When NaMnAs in P4/nmm (+2.25% [110]/[001] shear strain) is calculated with DFT (PBE), the avg. NN distance r$_{NN}$ is 2.704 Å, the shortest Na–neighbor distance in the first coordination shell is 3.060 Å and the first-shell Na bond distance (max.) is 3.645 Å.
We ran DFT (PBE) on dhcp palladium (+3% (0001) biaxial strain, out-of-plane dimension fixed) and found that its avg. NN distance r$_{NN}$ is 2.826 Å, its shortest Pd–neighbor distance in the first coordination shell is 2.826 Å and its first-shell Pd bond distance (max.) is 2.862 Å.
We ran DFT (PBE) on Ni$_4$GeSi in Pmmn (+1.6% [010] uniaxial strain, lateral dimensions fixed) and found that its avg. NN distance r$_{NN}$ is 2.370 Å, its shortest Ni–neighbor distance in the first coordination shell is 2.265 Å and its first-shell Ni bond distance (max.) is 2.737 Å.
When BST50 (BaSrTi$_2$O$_6$) in Amm2 (in the BaCaTi$_2$O$_6$ lattice) is calculated with DFT (r2SCAN), the avg. NN distance r$_{NN}$ is 2.080 Å and the average Sr-site bond length (5 nearest neighbors) is 2.705 Å.
We ran DFT (PBE) on Mg$_6$ZnO$_7$ in R-3m (+1.6% [0001] uniaxial strain, lateral dimensions fixed) and found that its avg. NN distance r$_{NN}$ is 2.137 Å, its shortest Mg–neighbor distance in the first coordination shell is 2.122 Å and its first-shell Mg bond distance (max.) is 2.140 Å.
When AuLuSSe in R3m (in the AuInSSe lattice) is calculated with DFT (PBE), the avg. NN distance r$_{NN}$ is 2.663 Å and the average Lu-site bond length (6 nearest neighbors) is 2.752 Å.
We ran DFT (PBEsol) on a sheet of Bi2Te3 (+3% uniaxial strain along a shortest lattice vector) and found that its avg. NN distance r$_{NN}$ is 3.078 Å, its distance between the outermost atomic planes is 7.416 Å, its shortest Te–neighbor distance in the first coordination shell is 3.039 Å, its first-shell Te bond distance (max.) is 3.240 Å and its in-plane lateral strain is -0.805 %.
When a free-standing 2D crystal of ZrSSe (in the TiSSe lattice) is calculated with DFT (PBEsol), the avg. NN distance r$_{NN}$ is 2.545 Å, the distance between the outermost atomic planes is 3.301 Å and the average Zr-site bond length (6 nearest neighbors) is 2.572 Å.
When La2CoO4 in I4/mmm (+2.4% biaxial strain in the (001) plane, other dimensions held) is calculated with DFT (PBEsol), the avg. NN distance r$_{NN}$ is 2.142 Å, the shortest O–neighbor distance in the first coordination shell is 1.928 Å and the first-shell O bond distance (max.) is 2.337 Å.
We ran DFT (PBEsol) on LiAu2 in P-3m1 (+3.6% biaxial strain in the (0001) plane, other dimensions held) and found that its avg. NN distance r$_{NN}$ is 2.740 Å, its shortest Li–neighbor distance in the first coordination shell is 2.740 Å and its first-shell Li bond distance (max.) is 2.926 Å.
We ran DFT (PBE) on a free-standing 2D crystal of indium monosulfide (InS) (in the InSe lattice) and found that its avg. NN distance r$_{NN}$ is 2.592 Å, its distance between the outermost atomic planes is 5.003 Å and its average S-site bond length (3 nearest neighbors) is 2.592 Å.
We ran DFT (PBEsol) on strontium carbide (SrC$_2$) in C2/c (in the CaC$_2$ lattice) and found that its avg. NN distance r$_{NN}$ is 1.699 Å and its average Sr-site bond length (10 nearest neighbors) is 2.748 Å.
We ran DFT (PBEsol) on YTaO4 in P21 (+1.12% shear strain between [001] and [010]) and found that its avg. NN distance r$_{NN}$ is 2.036 Å, its shortest Ta–neighbor distance in the first coordination shell is 1.969 Å and its first-shell Ta bond distance (max.) is 2.160 Å.
We ran DFT (r2SCAN) on Hf$_3$Nb$_2$N$_5$ in R-3m (+1% [1-100] uniaxial strain, lateral dimensions fixed) and found that its avg. NN distance r$_{NN}$ is 2.232 Å, its shortest Nb–neighbor distance in the first coordination shell is 2.235 Å and its first-shell Nb bond distance (max.) is 2.251 Å.
When GeSi$_5$ in P3m1 (in the SnSi$_5$ lattice) is calculated with DFT (r2SCAN), the avg. NN distance r$_{NN}$ is 2.428 Å and the average Ge-site bond length (4 nearest neighbors) is 2.456 Å.
When NaAlSi in P4/nmm (in the NaAlGe lattice) is calculated with DFT (PBEsol), the avg. NN distance r$_{NN}$ is 2.768 Å and the average Si-site bond length (4 nearest neighbors) is 2.577 Å.
We ran PBE+D3(BJ) on V$_2$SSe$_3$ in P3m1 (in the W$_2$SSe$_3$ lattice) and found that its avg. NN distance r$_{NN}$ is 2.438 Å and its average V-site bond length (6 nearest neighbors) is 2.451 Å.
We ran DFT (PBEsol) on a sheet of CoMnBr4 and found that its avg. NN distance r$_{NN}$ is 2.566 Å, its distance between the outermost atomic planes is 2.998 Å, its unit cell dimension a is 3.673 Å, its length of lattice vector b is 6.401 Å and its average Mn-site bond length (6 nearest neighbors) is 2.623 Å.
When RuCo in R-3m (in the RuIr lattice) is calculated with DFT (PBEsol), the avg. NN distance r$_{NN}$ is 2.684 Å and the average Co-site bond length (12 nearest neighbors) is 2.686 Å.
We ran DFT (PBE) on NbTi$_3$O$_8$ in C222 (+1.5% [100]/[010] shear strain) and found that its avg. NN distance r$_{NN}$ is 1.967 Å, its shortest Ti–neighbor distance in the first coordination shell is 1.944 Å and its first-shell Ti bond distance (max.) is 2.018 Å.
We ran DFT (PBE) on a free-standing 2D crystal of tungsten disulfide (WS$_2$) (+1% in-plane biaxial strain) and found that its avg. NN distance r$_{NN}$ is 2.427 Å, its distance between the outermost atomic planes is 3.121 Å, its shortest W–neighbor distance in the first coordination shell is 2.427 Å and its first-shell W bond distance (max.) is 2.427 Å.
When MgTiCo6C2 in P4/mmm (+2% uniaxial strain along [100], other dimensions held) is calculated with DFT (PBEsol), the avg. NN distance r$_{NN}$ is 2.012 Å, the shortest Ti–neighbor distance in the first coordination shell is 2.548 Å and the first-shell Ti bond distance (max.) is 2.650 Å.
We ran DFT (PBE) on HfZrMo$_2$N$_4$ in P-6m2 (+2% (0001) biaxial strain, out-of-plane dimension fixed) and found that its avg. NN distance r$_{NN}$ is 2.237 Å, its shortest Hf–neighbor distance in the first coordination shell is 2.340 Å and its first-shell Hf bond distance (max.) is 2.341 Å.
We ran DFT (PBEsol) on LuYAl2O6 in P-3m1 (on the lattice of LaYAl2O6) and found that its avg. NN distance r$_{NN}$ is 1.968 Å and its average Lu-site bond length (6 nearest neighbors) is 2.276 Å.
When a free-standing 2D crystal of SnGe$_2$TeS$_2$Se$_3$ is calculated with DFT (PBEsol), the avg. NN distance r$_{NN}$ is 2.528 Å, the distance between the outermost atomic planes is 3.433 Å, the unit cell dimension a is 3.583 Å, the length of lattice vector b is 19.04 Å and the average Ge-site bond length (6 nearest neighbors) is 2.578 Å.
We ran DFT (PBEsol) on Hf2ZrO6 in P-3m1 (on the lattice of Hf2TiO6) and found that its avg. NN distance r$_{NN}$ is 2.133 Å and its average Zr-site bond length (8 nearest neighbors) is 2.153 Å.
We ran DFT (PBEsol) on PbHfO2S in P4/mmm (on the lattice of BaHfO2S) and found that its avg. NN distance r$_{NN}$ is 2.364 Å and its average Pb-site bond length (12 nearest neighbors) is 3.180 Å.
We ran DFT (PBEsol) on Ga$_3$InN$_4$ in I4/mmm (in the Sc$_3$InN$_4$ lattice) and found that its avg. NN distance r$_{NN}$ is 2.206 Å and its average Ga-site bond length (6 nearest neighbors) is 2.244 Å.
When Mn$_3$PtO in P-4m2 (+1.6% [110] uniaxial strain, lateral dimensions fixed) is calculated with DFT (r2SCAN), the avg. NN distance r$_{NN}$ is 2.195 Å, the shortest Mn–neighbor distance in the first coordination shell is 2.013 Å and the first-shell Mn bond distance (max.) is 2.115 Å.
We ran PBE+D3(BJ) on portlandite (CaH$_2$O$_2$) (+1.5% (0001) biaxial strain, out-of-plane dimension fixed) and found that its avg. NN distance r$_{NN}$ is 1.256 Å, its shortest O–neighbor distance in the first coordination shell is 0.974 Å and its first-shell O bond distance (max.) is 0.974 Å.
When SnGeSSe in Pmc21 (+2% biaxial strain in the (001) plane, other dimensions held) is calculated with rev-vdW-DF2, the avg. NN distance r$_{NN}$ is 2.581 Å, the shortest Ge–neighbor distance in the first coordination shell is 2.529 Å and the first-shell Ge bond distance (max.) is 2.583 Å.
We ran rev-vdW-DF2 on WMnP2Br2 in P-6m2 (on the lattice of WMoP2Br2) and found that its avg. NN distance r$_{NN}$ is 2.523 Å and its average Mn-site bond length (6 nearest neighbors) is 2.582 Å.